Computed values

r²SCAN ΔSCF on r²SCAN+rVV10 geometries predicts that a surface Al atom (bonded to 3 O, and to Cl of the adsorbate; 0.5 Å above the adsorbate-free surface's top heavy atom; one of 2 alike) beside reacted SiCl2 (split into Si (on O) and 2 × Cl (on Al)) on clean (0001)-oriented α-Al2O3 surface (adsorbed at a surface density of 0.73 × 10¹⁴ per cm²) (remark: its lab check passed, but had no case like this; other products may be lower) has a core-level Al 2p3/2 binding-energy shift (relative to the substrate's own line) of -0.33 eV, an initial-state part of the Al 2p3/2 shift (relative to the substrate's own line) of -0.61 eV and a final-state (screening) part of the Al 2p3/2 shift (relative to the substrate's own line) of 0.28 eV.